| compound | space group | theory | result |
|---|---|---|---|
| Na2GaCrF8 | Cmmm | r²SCAN+U | average Bader charge of Na 0.91 e; average Bader charge of Ga 2.19 e; average Bader charge of Cr 2.07 e; average Bader charge of F -0.76 e |
| hafnium rhenium boride (Hf<sub>9</sub>Re<sub>4</sub>B) | #194 | r2SCAN | average Bader charge of Hf 1.03 e; average Bader charge of Re -1.73 e; average Bader charge of B -2.32 e |
| intermetallic ZrPtAl | #190 | r2SCAN | average Bader charge of Zr 1.72 e; average Bader charge of Pt -3.25 e; average Bader charge of Al 1.53 e |
| SnB2O3F2 | P31m | r2SCAN | average Bader charge of Sn 1.58 e; average Bader charge of B 2.46 e; average Bader charge of O -1.58 e; average Bader charge of F -0.87 e |
| intermetallic MnNiCuIn | #216 | r2SCAN | average Bader charge of Mn 0.62 e; average Bader charge of Ni -0.53 e; average Bader charge of Cu -0.33 e; average Bader charge of In 0.23 e |
| intermetallic Hf<sub>6</sub>PdSn<sub>2</sub> | #189 | r2SCAN | average Bader charge of Hf 0.95 e; average Bader charge of Pd -2.30 e; average Bader charge of Sn -1.70 e |
| magnesium manganese fluoride (MgMnF<sub>6</sub>) | #163 | r²SCAN+U | average Bader charge of Mg 1.81 e; average Bader charge of Mn 2.31 e; average Bader charge of F -0.69 e |
| intermetallic Sr<sub>2</sub>IrCuIn<sub>4</sub> | #38 | r2SCAN | average Bader charge of Sr 1.35 e; average Bader charge of Ir -1.50 e; average Bader charge of Cu -0.71 e; average Bader charge of In -0.12 e |